Computed values

MgB7 in Imma, interstitial Ag; a hydrogen-like model (on r2SCAN's band mass) (remark: a hydrogen-like estimate); donor CTL below the CB minimum 0.01 eV; depth of the deepest CTL from the closest band edge 0.01 eV